{"formula": "C17H13NOS2", "sg": "P-1", "xc": "HSE06 hybrid DFT", "calculated E_g (direct) [eV]": 2.63, "calculated E_g (with SOC) [eV]": 2.50}